{"formula": "In4Ga3P6As", "sg": "Imm2, no. 44", "xc": "vdW-DF3-opt2", "calculated width of the largest electronic gap close to E_F [eV]": 0.547, "calculated HOMO-LUMO gap [eV]": 0.547}
{"formula": "Sr4RuGaO8", "sg": "Cmmm, no. 65", "case": "substitutional sodium impurity at the strontium site (site 2 of 2), 25% Na", "xc": "DFT-LDA", "remark": "not the ground state; doubtful: the moment doesn't fit the electron count, so bands are partly filled on this k-mesh", "calculated width of the largest electronic gap close to E_F [eV]": 1.524, "calculated HOMO-LUMO gap [eV]": 0.000}
{"formula": "Cs4Cl3Br", "sg": "Cmmm", "case": "Se substituting for Cl (site 2 of 2), 1 in 12", "xc": "DD-r2SCANH", "remark": "doubtful", "calculated width of the largest electronic gap close to E_F [eV]": 4.141}
{"formula": "In3Al2N5", "sg": "R-3m, no. 166", "case": "neutral indium-on-aluminum antisite defect, 70-atom cell", "xc": "GGA-PBEsol", "calculated width of the largest electronic gap close to E_F [eV]": 1.402, "calculated HOMO-LUMO gap [eV]": 1.402, "experiment": "Al0.40In0.60N (alloy, P63mc): optical gap 2.3 eV (film, 298 K, apparent gap, high residual carrier concentration, optical transmittance)"}
{"formula": "Cu4Zn2Sn2SeS7", "sg": "P1, no. 1", "case": "close pair", "xc": "HSE06 hybrid DFT", "calculated width of the largest electronic gap close to E_F [eV]": 1.255, "calculated HOMO-LUMO gap [eV]": 1.255}
{"formula": "magnesium boron nitride", "sg": "P4/mmm, no. 123", "case": "substitutional iron impurity at the boron site, 1 in 8", "xc": "HSE12", "calculated width of the largest electronic gap close to E_F [eV]": 2.218, "calculated HOMO-LUMO gap [eV]": 0.000, "net spin magnetization integrated over the cell [μ_B]": 1}
{"formula": "titanium trisulfide", "sg": "P2_1/m, no. 11", "xc": "HISS", "calculated width of the largest electronic gap close to E_F [eV]": 1.477, "calculated HOMO-LUMO gap [eV]": 1.477, "experiment": "band gap 1.3 eV"}
{"formula": "H2HgNCl", "sg": "Pmma", "xc": "evGW@r2SCAN", "calculated width of the largest electronic gap close to E_F [eV]": 5.196, "calculated HOMO-LUMO gap [eV]": 5.196}